According to HSE06 hybrid DFT, a neutral Ag-on-Li antisite in LiAgBi2Se4 (space group P2/m) (32-atom cell, from the pure elements) (remark: doubtful: it includes the strain energy of another functional's geometry) has a defect formation energy of 1.83 eV.
At the r2SCAN meta-GGA level, Y3Zn2Ag (space group P-3m1) shows a density of 6.061 g/cm³, a mean distance to the nearest neighbour of 3.077 Å, a lattice constant a of 5.070 Å, a lattice constant c of 6.219 Å, a mean distance from Ag to its 8 nearest neighbours of 3.113 Å and a mean distance from Zn to its 8 nearest neighbours of 3.103 Å.
According to DFT (PBEsol), Ca on the Sr site (18-fold site) in Sr$_3$Ag$_9$In$_2$ (space group C2/m) (1/6 substitution) has a density of states within about 0.4 eV of the Fermi level of 0.420 states/eV per atom.
At the M05 level, In3AlAs2Sb2 (space group Fmm2) shows a calculated widest gap near the Fermi level of 1.208 eV and a calculated gap between filled and empty levels of 1.208 eV.
According to AM05, Ag6Ni2RhAu3 (space group Cmmm) (remark: doubtful: it includes the strain energy of another functional's geometry) has an energy of formation of 0.14 eV per atom.
According to r2SCAN meta-GGA, neutral Co on the Ru site (8-fold site) in Ru$_2$CoNi$_2$Al$_3$ (space group R3m) (32-atom supercell) has a mean outward shift of the defect site's first shell of neighbours of -0.036 Å and a largest shift of a host atom of 0.057 Å.
At the DFT (PBEsol) level, Pt on the Ge site in orthorhombic CuGeO$_3$ (1/8 substitution) (remark: not the ground state) shows a net spin moment of the cell of 4 μB and a largest spin moment on one atom of 0.634 μB.
According to DFT (PBEsol), ScIrSn (space group P-62m) has an energy of formation of -0.83 eV per atom.
At the HSE06 hybrid DFT level, Zn$_3$P$_2$O$_8$ (space group P-1) shows a mean electron mass of 0.43 electron masses.
According to PET-OMat-S (machine-learned potential), Co4Pd3Pt2Ni4 (space group Cm) has an energy of formation of 0.01 eV per atom.
At the r²SCAN+D3(BJ)-ATM level, the AcOBr(100) surface (space group P4/nmm) (8.5 Å thick film) shows an ionization potential of 5.71 eV.
At the rVV10 level, TiPt$_3$S$_8$ (space group P-3m1) shows a density of states within about 0.4 eV of the Fermi level of 0.213 states/eV per atom.
According to DFT (PBEsol), the (010) surface of AuSbS2 (space group P-1) (11.6 Å film) has an electron affinity of 4.33 eV.
According to OFR2, Hf2Zn2Ga (space group P4/mbm) has a density of states within about 0.2 eV of the Fermi level of 0.444 states/eV per atom.
At the r2SCAN meta-GGA level, BaCa$_5$As$_6$ (space group Amm2) shows an energy of mixing from CaAs and BaAs in the P-62m structure of 43.46 meV/atom.
At the r²SCAN+rVV10 level, Cu on the Hf site in tetragonal SrHfO$_3$ (1/6 substitution) (remark: doubtful: it includes the strain energy of another functional's geometry) shows a substitution energy of 11.31 eV.